[transition-state theory on PBE0-D3(BJ) on r2SCAN+rVV10 geometries] SiO2 in a low-density amorphous state, one N2 molecule (remark: not checked against measurements; the glass is a bond-switching model; uncertain by an order of magnitude or more; a real film may be far more permeable; in some cells one of the path's saddles is unconfirmed, so the barrier may be too low, or the top is approximate, as no saddle converged, or what the saddle joins is unconfirmed, or the barrier is only a lower bound for its path): log₁₀[P/(mol m⁻¹ s⁻¹ Pa⁻¹)] for the dilute gas at 25 °C, 5-cell median = -14.1, log₁₀[P/(mol m⁻¹ s⁻¹ Pa⁻¹)] for the dilute gas at 200 °C, 5-cell median = -14.0, log₁₀[P/(mol m⁻¹ s⁻¹ Pa⁻¹)] for the dilute gas at 400 °C, 5-cell median = -13.9, log₁₀[P/(mol m⁻¹ s⁻¹ Pa⁻¹)] for the dilute gas at 900 °C, 5-cell median = -13.7
[transition-state theory on r2SCAN+rVV10] porous organosilicate glass (SiCOH) with two methyl groups to three Si (modelled as Si27C18O45H54), one Xe atom, at one cell's bottleneck, centred 2.52 Å from the nearest atom of the undisturbed glass, closest contact Xe to H 3.04 Å (remark: not checked against measurements; the glass is a bond-switching model; the top is approximate, as no saddle converged; uncertain by an order of magnitude or more; a real film may be far more permeable): log10 permeability coefficient (mol m⁻¹ s⁻¹ Pa⁻¹) for that cell at 25 °C, dilute gas = -12.1, log10 permeability coefficient (mol m⁻¹ s⁻¹ Pa⁻¹) for that cell at 200 °C, dilute gas = -12.7, log10 permeability coefficient (mol m⁻¹ s⁻¹ Pa⁻¹) for that cell at 400 °C, dilute gas = -13.0
[transition-state theory on rev-vdW-DF2 on r2SCAN+rVV10 geometries] a-SiOCN containing 11 at.% H (Si40O40N18C10H14 cell), one CH4 molecule (remark: not checked against measurements; the glass is a bond-switching model; uncertain by an order of magnitude or more; a real film may be far more permeable): log₁₀[P/(mol m⁻¹ s⁻¹ Pa⁻¹)] for the dilute gas at 200 °C, 5-cell median = -31.5, log₁₀[P/(mol m⁻¹ s⁻¹ Pa⁻¹)] for the dilute gas at 400 °C, 5-cell median = -26.6